Calculated properties

Crystal  Symmetry  System  Theory  Remark  Result
ZrTa2VN4  Cmmm  at 3 GPa  WC  doubtful  maximum local spin moment 0.088 μ_B
CoNi₆Tl₁₄Zr₉  Fm3̄m  -  PBE  -  maximum local spin moment 1.620 μ_B
CrCl3  -  sheet, +3% biaxial strain in its plane  PBE  -  maximum local spin moment 2.888 μ_B; strain energy per atom 10.49 meV atom⁻¹; mean normal membrane stress (tension positive) 1.336 N/m
Ba₅Fe₂O₁₀Ru  I4/mmm  -  r2SCAN  -  maximum local spin moment 3.830 μ_B